Simulation summary

compound  symmetry  case  functional  remark  result
PtPd5Ag4  P4/mmm  (110) face, 3.9-Å-thick slab  HSE12s  doubtful  near-Fermi-level density of states (DOS, window half-width ≈ 0.2 eV) 0.434 states/eV per atom
CaB2S4  Cc  neutral v_Ca, 42-atom simulation cell  DFT (PBEsol)  doubtful  maximum atom-resolved spin moment 0.109 Bohr magnetons
Rh2AgSn4  R-3m  (10-11) face, 7.3-Å-thick slab  r2SCAN meta-GGA  -  WF 4.39 eV
Ti6VFe2Pt3N3  C2/m  -  MACE-MPA-0 (machine-learned potential)  -  VRH shear modulus G 83.69 GPa; isotropic Young's modulus in the Voigt–Reuss–Hill (VRH) scheme 220.6 GPa; ω_max(Γ) of the simulation cell 621.7 cm^-1; mixing enthalpy with respect to P4/mmm Ti2VPtN and P4/mmm Ti2FePtN 7.567 meV/atom; Poisson's ratio (Voigt–Reuss–Hill average) 0.318; isotropic aggregate VP 5.792 km s⁻¹
Cu2P  Fm-3m  -  MACE-MPA-0 (machine-learned potential)  -  frequency of the lowest Γ-point optical mode (negative values denote imaginary frequencies) 135.2 cm^-1
Ga4P3Sb  Amm2  Ge substituting for P (site 1 of 2), 8.33% Ge  DFT-LDA  -  calculated HOMO-LUMO energy gap ΔEHL 0.000 eV
TiV2  I4/mmm  -  r²SCAN+D3(BJ)-ATM  -  near-Fermi-level density of states (DOS, window half-width ≈ 0.2 eV) 1.415 states/eV per atom; mean carrier speed at the Fermi energy 2.869 10⁵ m/s
Zn2Al7  P-31m  Ni_Zn, 1 of 6 replaced  rMS-RPBEl  doubtful: it includes the strain energy of another functional's geometry  substitutional energy -0.83 eV
La2Zn2Al3  P21/m  neutral La vacancy (12-fold site), 28-atom cell  OFR2  -  near-Fermi-level density of states (DOS, window half-width ≈ 0.4 eV) 0.645 states/eV per atom
Hf2Co2Zn  Immm  (100) face, 8.0-Å-thick slab  DFT (PBEsol)  -  WF 4.40 eV
SrCaHgP2  Cmc21  Y substituting for Sr, 1 in 6  HSE06 hybrid DFT  doubtful: it includes the strain energy of another functional's geometry  substitutional energy 0.75 eV
Ca2Mg3Pd  R-3m  Zn_Mg, 8.33% Zn-doped  r²SCAN+rVV10  -  near-Fermi-level density of states (DOS, window half-width ≈ 0.4 eV) 0.582 states/eV per atom
Cs2Sr2AsBi  P4mm  neutral As interstitial, 24-atom cell, from the pure elements  r²SCAN+D3(BJ)  -  ΔEf 0.29 eV
ZrTa2C3  I4/mmm  (001) face, 6.8-Å-thick slab  PET-OMAD-S (machine-learned potential)  -  specific surface energy 1.93 J m-2
Pd2Au2Ag3  C2/m  (110) face, 11.0-Å-thick slab  HSE06 hybrid DFT  -  near-Fermi-level density of states (DOS, window half-width ≈ 0.2 eV) 0.236 states/eV per atom
Ag3SiTe4  Pmn21  neutral Si vacancy, 32-atom cell, from the pure elements  HSE06 hybrid DFT  doubtful: it includes the strain energy of another functional's geometry  ΔEf 2.09 eV
SrRh2  P6_3/mmc  (10-10) face, 14.0-Å-thick slab  HSE06 hybrid DFT  doubtful: it includes the strain energy of another functional's geometry  specific surface energy 1.06 J m-2
Y3NiIn5  P31m  neutral v_In (12-fold site), 27-atom supercell, referenced to the pure elements  PET-MAD-S 1.6 (machine-learned potential)  -  ΔEf 1.93 eV
CaBi2O6  P-31m  (11-20) face, 11.1-Å-thick slab  SCAN+rVV10  doubtful: it includes the strain energy of another functional's geometry  specific surface energy 1.24 J m-2
Nb3Rh7  P-1  neutral N_i, Nb-rich case, periodic cell with 30 atoms  PET-MAD-S 1.6 (machine-learned potential)  -  ΔEf -0.09 eV
HgGe2S2  R-3m  -  DFT (PBEsol)  -  bulk elastic modulus 26 GPa
BaAg2SnSe3Te  P1  Zn substituting for Ag (site 1 of 2), 1 in 8  DFT (PBEsol)  -  calculated max. energy gap near EF 0.346 eV; calculated HOMO-LUMO energy gap ΔEHL 0.000 eV
Pd2AgZn  Fm-3m  neutral v_Zn, 32-atom supercell, referenced to the pure elements  r2SCAN meta-GGA  -  ΔEf 2.33 eV
Na4BaAs2  R-3m  (10-11) surface, 12.8 Å film  DFT (PBEsol)  -  E_vac − E_VBM 1.53 eV